## the reaction Nb(CH3)3Cl2* → Nb(CH2)(CH3)2Cl2* + H* on Si-terminated NbSi2(10-12) precovered with 6.5 CH3 per nm², 1.53 nm² cell
RPBE//rev-vdW-DF2 results
remark: the barrier may be far too high, as the path may not begin at the reactant's lowest pose; the saddle has no imaginary mode on a rigid slab; the surface itself rearranges; the layer rearranges into a higher form than its reference, and a lower one may exist; may include a further rebuilding of the surface
transition-state energy referenced to the vapour-phase reactant: 3.50 eV

## reaction Cu(dmap)2* → Cu(dmap)* + dmap* on Al-terminated θ-CuAl2(001) precovered with 16.4 H per nm², 1.83 nm² cell, dmap: 1-dimethylamino-2-propoxide
RPBE//rev-vdW-DF2 results
remark: the surface itself rearranges; the layer rearranges into a higher form than its reference, and a lower one may exist; may include a further rebuilding of the surface; the top lies below the separated reactants or products
transition-state energy referenced to the vapour-phase reactant: -0.85 eV

## bond-breaking step RuF₅* → RuF₄* + F* on silicon-precovered ruthenium (0001), 11.8 Si nm⁻², 1.02 nm² cell
optB88-vdW//rev-vdW-DF2 results
remark: the same calculation in rev-vdW-DF2 missed its lab check on clean surfaces' barriers; the layer has a lower arrangement that the search missed; an earlier saddle may be higher; a reactant or product has no intact minimum; further bonds break past the saddle
transition-state energy referenced to the vapour-phase reactant: -4.71 eV

## CH₃CH(CH₃)OH(ads) → CH₃CH(CH₂)OH(ads) + H(ads) on MeCp-covered Ir(111) (1.9 MeCp/nm²), 1.61 nm² cell
RPBE//rev-vdW-DF2 results
remark: any barrier to entering the layer is left out
transition-state energy referenced to the vapour-phase reactant: 1.63 eV

## decomposition of adsorbed Al(CH₃)₃ to adsorbed Al(CH₃)₂ and adsorbed CH₃ on Mo(321) with 6.3 preadsorbed Br atoms per nm², 1.11 nm² cell
rev-vdW-DF2 results
remark: this method missed its lab check on clean surfaces' barriers
transition-state energy referenced to the vapour-phase reactant: -0.54 eV

## reaction Rh(C2H4)2(acac)* → Rh(CH3C(O)CHC(CH2)O)(C2H4)2* + H* on Rh(111) precovered with 6.4 CH3 per nm², 1.57 nm² cell, acac: acetylacetonate
rev-vdW-DF2 results
remark: this method missed its lab check on clean surfaces' barriers; the barrier may be too high, as the path starts above the reactants' lowest state; any barrier to entering the layer is left out
transition-state energy referenced to the vapour-phase reactant: 0.11 eV

## the reaction HCl* → Cl* + H* on Si-terminated IrSi(011) (axes b < a < c) precovered with 8.9 Cl per nm², 1.57 nm² cell
rev-vdW-DF2 results
remark: this method missed its lab check on clean surfaces' barriers; any barrier to entering the layer is left out
transition-state energy referenced to the vapour-phase reactant: -0.02 eV

## MoOCl₄(ads) → MoOCl₃(ads) + Cl(ads) on Mo₃Si(110) (Si termination, I precoverage 5.2 nm⁻²), 1.35 nm² cell
rev-vdW-DF2 results
remark: this method missed its lab check on clean surfaces' barriers; any barrier to entering the layer is left out; only an estimate, as no saddle converged
transition-state energy referenced to the vapour-phase reactant: -1.73 eV

## the reaction SiH2I2* → SiHI2* + H* on Co/Si-terminated CoSi(100) precovered with 3.2 Me-amd per nm², 1.56 nm² cell, Me-amd: N,N'-dimethylacetamidinate
rev-vdW-DF2 results
remark: this method missed its lab check on clean surfaces' barriers; the layer has a lower arrangement that the search missed; the barrier may be too low, as DFT didn't follow the whole path; any barrier to entering the layer is left out
transition-state energy referenced to the vapour-phase reactant: -0.08 eV

## reaction H2* → 2 H* on Si-terminated C54-TiSi2(111) precovered with 17.6 H per nm², 1.36 nm² cell
rev-vdW-DF2 results
remark: this method missed its lab check on clean surfaces' barriers; the layer has a lower arrangement that the search missed; the barrier may be too high, as the path starts above the reactants' lowest state; the surface itself rearranges; the layer rearranges into a higher form than its reference, and a lower one may exist; the search may have missed a lower arrangement of the layer; may include a further rebuilding of the surface; DFT didn't follow the whole path
transition-state energy referenced to the vapour-phase reactant: 0.51 eV

## reaction Mo(N(CH3)2)4* → Mo(CH3NCH2)(N(CH3)2)3* + H* on Si-terminated tetragonal MoSi2(112) precovered with 4.8 H per nm², 1.65 nm² cell
RPBE//rev-vdW-DF2 results
remark: the surface itself rearranges; any barrier to entering the layer is left out
transition-state energy referenced to the vapour-phase reactant: 1.03 eV

## Ru(CO)₅* → Ru(CO)₄* + CO* on Al-terminated RuAl(100) with 3.1 CH₃CH(CH₂)CH₃ nm⁻² preadsorbed, 1.61 nm² cell
RPBE//rev-vdW-DF2 results
transition-state energy referenced to the vapour-phase reactant: 1.76 eV
difference in gas-referenced transition-state energy between the covered and clean surfaces (covered − clean): 2.41 eV

## reaction SiCl4* → SiCl3* + Cl* on Si-terminated PtSi(011) (axes b < a < c) precovered with 5.7 Cl per nm², 1.58 nm² cell
RPBE//rev-vdW-DF2 results
remark: the barrier may be too high, as the path starts above the reactants' lowest state; the saddle has no imaginary mode on a rigid slab; the layer rearranges into a higher form than its reference, and a lower one may exist
transition-state energy referenced to the vapour-phase reactant: 3.63 eV
difference in gas-referenced transition-state energy between the covered and clean surfaces (covered − clean): 2.60 eV

## Si₃H₈(ads) → SiH₃SiHSiH₃(ads) + H(ads) on NiSi₂(111) (Si termination, Ni precoverage 15.6 nm⁻²), 1.15 nm² cell
rev-vdW-DF2 results
remark: this method missed its lab check on clean surfaces' barriers; the barrier may be far too high, as the path may not begin at the reactant's lowest pose
transition-state energy referenced to the vapour-phase reactant: -2.80 eV

## SiH₄(ads) → SiH₃(ads) + H(ads) on TaSi₂(101̄2) (Si termination, Ta precoverage 17.7 nm⁻²), 1.53 nm² cell
rev-vdW-DF2 results
remark: this method missed its lab check on clean surfaces' barriers; the layer has a lower arrangement that the search missed
transition-state energy referenced to the vapour-phase reactant: -2.68 eV

## reaction Al(CH3CH(CH2)CH3)3* → Al(CH3CH(CH2)CH3)2* + CH3CH(CH2)CH3* on Al/Ni-terminated NiAl(110) precovered with 1.8 dmap per nm², 1.64 nm² cell, dmap: 1-dimethylamino-2-propoxide
RPBE//rev-vdW-DF2 results
remark: the layer rearranges into a higher form than its reference, and a lower one may exist; the search may have missed a lower arrangement of the layer; any barrier to entering the layer is left out
transition-state energy referenced to the vapour-phase reactant: 2.85 eV